Computed values

When substitutional sulfur on the aluminum site (S_Al) in a-O-Al-Hf (25 at.% Al and 12.5 at.% Hf, balance O) is calculated with HSE06 (remark: this method missed its lab check; a learned potential made the glass; often inside a band), the spread (1σ) across sites of the vertical defect level above E_v for charge +2 to +3 is 0.13 eV.